Calculated properties

r2SCAN meta-GGA predicts that orthorhombic Al5Mn in #51 has an electrons per atom (filled shells, Mn 3d) of 6.0, a band centre from the Fermi level (filled shells, Mn 3d) of -2.38 eV, an electrons per atom (filled shells, Al 3p) of 2.1 and a band centre from the Fermi level (filled shells, Al 3p) of -4.36 eV.
r2SCAN meta-GGA gives Hf2GaC in R3m a bulk modulus of 146 GPa.
r2SCAN+rVV10 predicts that monoclinic In4HgTe2Se in #10 has a states at Fermi level with spin-orbit coupling of 0.38 per eV per atom.
r2SCAN meta-GGA gives iridium-193 Mössbauer spectra of hexagonal AlIrHf in #189 a mean isomer shift against Ir metal of 1.70 mm/s.
HSE06 hybrid DFT gives hexagonal MoCrSe4 in #187 a calculated band gap of 0.00 eV.
r2SCAN+U predicts that monoclinic NiBiCa2O6 in #11 has a resistivity times mean free path along worst axis of 174 ×10⁻¹⁶ Ω m² and a spin polarisation of current of 100 %.
r2SCAN+rVV10 predicts that NaAg2Br4 in Imma has a width of hyperbolic range of 0.21 eV and a mean interband ε2 from 800 to 2500 nm of 4.6.
r2SCAN meta-GGA predicts that monoclinic PdCuP2O7 in #15 has a site moments (Cu) of 0.71 μB.
r2SCAN+rVV10 predicts that Ba3Te in R-3m has a states at Fermi level with spin-orbit coupling of 0.88 per eV per atom.
r2SCAN meta-GGA predicts that monoclinic AgNa2K3F9 in #12 has a resistivity times mean free path along worst axis of 247 ×10⁻¹⁶ Ω m² and a spin polarisation of current of 100 %.
r2SCAN+rVV10 predicts that tetragonal CsAt2F in #123 has a distance to the next valence band of 0.84 eV.
r2SCAN meta-GGA predicts that tetragonal Pd4MgBa2Sb3 in #115 has a quadrupole coupling size (Mg) of 6.38 MHz and a highest NQR line (Mg) of 1.91 MHz.